{"compound": "La1 Mg5 Y2", "space_group": "I4/mmm", "method": "r²SCAN", "d(log moment)/d(log volume)": 2.19, "bulk modulus (K) [GPa]": 40.0}
{"compound": "Ge3 La5 S1", "space_group": "P6₃/mcm", "method": "r²SCAN", "d(log moment)/d(log volume)": 0.56, "bulk modulus (K) [GPa]": 59.4}
{"compound": "G-phase Zr₆Co₁₆Si₇", "method": "r²SCAN", "d(log moment)/d(log volume)": 2.50, "bulk modulus (K) [GPa]": 193}
{"compound": "Co2Ni3Ir", "space_group": "Cmmm", "method": "r²SCAN", "d(log moment)/d(log volume)": 0.70, "bulk modulus (K) [GPa]": 231}
{"compound": "Co1 Sc2 Zn1", "space_group": "P4/mmm", "method": "r²SCAN", "d(log moment)/d(log volume)": 1.26, "bulk modulus (K) [GPa]": 87.8}
{"compound": "Mn2 O8 Ta1 Zr1", "space_group": "Cmmm", "method": "r2SCAN+U", "d(log moment)/d(log volume)": 0.60, "bulk modulus (K) [GPa]": 197}
{"compound": "Ga1 Mn4 Ta1", "space_group": "F4̄3m", "method": "r²SCAN", "d(log moment)/d(log volume)": 2.27, "bulk modulus (K) [GPa]": 130}
{"compound": "Ba2 Mo1 Nd1 O6", "space_group": "P1̄", "method": "r2SCAN+U", "remark": "4f moments left out", "d(log moment)/d(log volume)": 0.38, "bulk modulus (K) [GPa]": 134}
{"compound": "Mn2 Pd1 Te4", "space_group": "C2/m", "method": "r²SCAN", "d(log moment)/d(log volume)": 0.51, "bulk modulus (K) [GPa]": 54.7}
{"compound": "VZnGa", "space_group": "P4/nmm", "method": "r²SCAN", "d(log moment)/d(log volume)": 3.18, "bulk modulus (K) [GPa]": 96.7}
{"compound": "In1 Y5", "space_group": "Cmmm", "method": "r²SCAN", "d(log moment)/d(log volume)": 1.95, "bulk modulus (K) [GPa]": 44.9}
{"compound": "Ga4 In3 Sr11", "space_group": "Fm3̄m", "method": "r²SCAN", "d(log moment)/d(log volume)": 1.52, "bulk modulus (K) [GPa]": 26.4}